Simulation summary

[r²SCAN] SiSn (P6_3mc, hexagonal): median photon energy hν for optical transitions = 3.417 eV, energy difference ΔE with respect to the P3m1 phase = 2.76 meV/atom
[r²SCAN] Si (P4_2/mnm, tetragonal): median photon energy hν for optical transitions = 4.159 eV, energy difference ΔE with respect to the P43212 phase = -62.06 meV/atom
[PBEsol] Si4Ge3Sn (Cmm2): median photon energy hν for optical transitions = 3.095 eV
[HSE06+BSE] KSrAs (P4/nmm, tetragonal), on the lattice of KSrSb: median photon energy hν for optical transitions = 2.575 eV
[PBEsol] RhBiSe (P213), at 6 GPa: median photon energy hν for optical transitions = 1.937 eV
[r²SCAN] Sr2ZrSnO6 (P4/mmm, tetragonal): median photon energy hν for optical transitions = 9.196 eV
[r²SCAN] orthorhombic ZnSiN2 (Pna21), +3.6% shear strain between [100] and [010]: median photon energy hν for optical transitions = 9.487 eV, energy relative to the unstrained structure = 5.653 meV/atom, τ = 4.883 GPa
[G0W0+BSE] Li3LaAs2 (P-3m1): median photon energy hν for optical transitions = 3.176 eV
[PBEsol] Tl6WO12 (R-3, rhombohedral), +4.5% shear strain between [11-20] and [0001]: median photon energy hν for optical transitions = 3.819 eV, energy relative to the unstrained structure = 3.969 meV/atom, τ = 2.077 GPa
[r²SCAN] Ca2Si3O8 (C2/m, monoclinic), +1% biaxial strain in the (001) plane, other dimensions held: median photon energy hν for optical transitions = 12.96 eV, energy relative to the unstrained structure = 1.935 meV/atom, mean in-plane normal stress in the tension-positive convention = 3.439 GPa
[PBEsol] TiSn3S6Se2 (R-3m, rhombohedral): median photon energy hν for optical transitions = 2.965 eV
[LAK] In2AlP2As (P3m1, trigonal): median photon energy hν for optical transitions = 4.920 eV
[LDA] SiSe2 (Ibam, orthorhombic): median photon energy hν for optical transitions = 5.976 eV
[r²SCAN] GeSiO3 (Pm-3m, cubic): median photon energy hν for optical transitions = 6.413 eV
[PBEsol] SrHfSe3 (Amm2), on the lattice of BaHfSe3: median photon energy hν for optical transitions = 2.869 eV
[AK13] In2GaAlN4 (Amm2): median photon energy hν for optical transitions = 7.226 eV
[r2SCAN+rVV10] Sn3HfS3Se5 (P3m1, trigonal), +2% biaxial strain in the (0001) plane: median photon energy hν for optical transitions = 4.744 eV, energy relative to the unstrained structure = 8.569 meV/atom, mean in-plane normal stress in the tension-positive convention = 2.714 GPa
[SG4] HfZrSi4C6 (Cm, monoclinic): median photon energy hν for optical transitions = 4.267 eV
[HLE17] GeTiO3 (P4mm, tetragonal), on the lattice of GeZrO3: median photon energy hν for optical transitions = 6.142 eV
[PBEsol] Cd4ZnS5 (I-4m2), -2.4% biaxial strain in the (001) plane, other dimensions held: median photon energy hν for optical transitions = 5.830 eV, energy relative to the unstrained structure = 13.25 meV/atom, mean in-plane normal stress in the tension-positive convention = -3.607 GPa
[mBEEF] β-CuGaO2: median photon energy hν for optical transitions = 4.751 eV
[PBEsol] Ta2O5 (C2/m, monoclinic), at 12 GPa: median photon energy hν for optical transitions = 6.696 eV
[mBEEF] BaSc2Te4O12 (P-1, triclinic), -1.2% uniaxial strain along [100]: median photon energy hν for optical transitions = 7.756 eV
[PBEsol] 2H delafossite YCuO2, -4.5% biaxial strain in the (0001) plane: median photon energy hν for optical transitions = 6.201 eV, energy relative to the unstrained structure = 41.06 meV/atom, mean in-plane normal stress in the tension-positive convention = -10.00 GPa